Formula, Space group, System, Method, Result
Pd10InHgSe2, I4/mmm, -2% biaxial strain in the (001) plane, OFR2, density of states within about 0.4 eV of the Fermi level 0.365 states/eV per atom
monoclinic TiNiAl₆, No. 5, uniaxial strain ε = -2.4% along [100], HSEsol, "density of states within about 0.4 eV of the Fermi level 0.278 states/eV per atom; energy relative to the unstrained cell 4.456 meV/atom; uniaxial stress, positive in tension -4.231 GPa"